Simulation summary

[a mean-field microkinetic model on rev-vdW-DF2 (worse than guessing on published processes)] rhodium deposition on Rh(111) by thermal ALD cycles of an (EtCp)Rh(chd) dose, exposure to HI and a final H2 step, doses: 10 Pa for 2 s then 100 Pa for 10 s then 100 Pa for 10 s, with 5 s purges, chd: 1,3-cyclohexadiene (remark: this model missed its lab check; the model has no sink for the precursor's carbon, so any that stays limits growth; by-products leave only because the model's crowding weakens their binding; self-limited growth): net Rh deposition per ALD cycle at 300 °C = 2.0 atoms/nm², net Rh deposition per ALD cycle at 400 °C = 1.6 atoms/nm²